crystal & space group & functional & result \\
\hline
Bi$_{2}$In$_{2}$Te$_{5}$ & P$\bar{3}$m1 & r2SCAN & root mean square Fermi velocity 5.75 10⁵ m/s; ω$_{p}$ (E ∥ a) 3.38 eV; plasma frequency ω$_{p}$ along b 3.38 eV; c-axis plasma frequency 3.10 eV \\
MgTa3N4 & P63/mmc & r2SCAN & root mean square Fermi velocity 3.18 10⁵ m/s; ω$_{p}$ (E ∥ a) 3.56 eV; plasma frequency ω$_{p}$ along b 3.56 eV; c-axis plasma frequency 2.05 eV \\
Y$_{2}$ScCS$_{2}$ & P6$_{3}$/mmc & r2SCAN & root mean square Fermi velocity 4.28 10⁵ m/s; ω$_{p}$ (E ∥ a) 2.53 eV; plasma frequency ω$_{p}$ along b 2.53 eV; c-axis plasma frequency 2.12 eV \\
Nb$_{7}$O$_{12}$F$_{9}$ & R$\bar{3}$ & r2SCAN & root mean square Fermi velocity 1.87 10⁵ m/s \\
Zn$_{4}$Si & I4/m & r2SCAN & root mean square Fermi velocity 14.86 10⁵ m/s; ω$_{p}$ (E ∥ a) 9.97 eV; plasma frequency ω$_{p}$ along b 9.97 eV; c-axis plasma frequency 10.27 eV \\
Hf$_{3}$Mo & R$\bar{3}$m & r2SCAN & root mean square Fermi velocity 4.01 10⁵ m/s; ω$_{p}$ (E ∥ a) 5.38 eV; plasma frequency ω$_{p}$ along b 5.38 eV; c-axis plasma frequency 6.25 eV \\
MgRu & P4/mmm & r2SCAN & root mean square Fermi velocity 5.87 10⁵ m/s \\
Ag$_{5}$Te$_{4}$ & Pmm2 & r2SCAN & root mean square Fermi velocity 4.87 10⁵ m/s; ω$_{p}$ (E ∥ a) 3.78 eV; plasma frequency ω$_{p}$ along b 3.93 eV; c-axis plasma frequency 2.72 eV \\
Hf2AlN MAX phase & P63/mmc & r2SCAN & root mean square Fermi velocity 5.85 10⁵ m/s; ω$_{p}$ (E ∥ a) 4.70 eV; plasma frequency ω$_{p}$ along b 4.70 eV; c-axis plasma frequency 3.50 eV; largest plasma frequency divided by the smallest 1.34 \\
Ba$_{2}$BiCdO$_{6}$ & Fm$\bar{3}$m & r2SCAN & root mean square Fermi velocity 3.78 10⁵ m/s; ω$_{p}$ (E ∥ a) 2.76 eV; plasma frequency ω$_{p}$ along b 2.76 eV; c-axis plasma frequency 2.76 eV \\
Ag$_{3}$Cd$_{2}$In & P$\bar{3}$m1 & r2SCAN & root mean square Fermi velocity 14.81 10⁵ m/s; ω$_{p}$ (E ∥ a) 8.14 eV; plasma frequency ω$_{p}$ along b 8.14 eV; c-axis plasma frequency 7.57 eV \\
Cu3SeS2 & Imm2 & r2SCAN & root mean square Fermi velocity 4.77 10⁵ m/s; ω$_{p}$ (E ∥ a) 5.55 eV; plasma frequency ω$_{p}$ along b 5.27 eV; c-axis plasma frequency 4.63 eV \\
Sc$_{3}$Te$_{2}$Se & R$\bar{3}$m & r2SCAN & root mean square Fermi velocity 2.99 10⁵ m/s; ω$_{p}$ (E ∥ a) 3.04 eV; plasma frequency ω$_{p}$ along b 3.04 eV; c-axis plasma frequency 2.43 eV \\
cubic NbC & - & r2SCAN & root mean square Fermi velocity 8.55 10⁵ m/s; ω$_{p}$ (E ∥ a) 7.71 eV; plasma frequency ω$_{p}$ along b 7.71 eV; c-axis plasma frequency 7.71 eV \\
ScPo & Fm-3m & r2SCAN & root mean square Fermi velocity 4.19 10⁵ m/s; ω$_{p}$ (E ∥ a) 3.79 eV; plasma frequency ω$_{p}$ along b 3.79 eV; c-axis plasma frequency 3.79 eV \\
KBaBiHgO6 & F-43m & r2SCAN & root mean square Fermi velocity 4.26 10⁵ m/s; ω$_{p}$ (E ∥ a) 3.05 eV; plasma frequency ω$_{p}$ along b 3.05 eV; c-axis plasma frequency 3.05 eV \\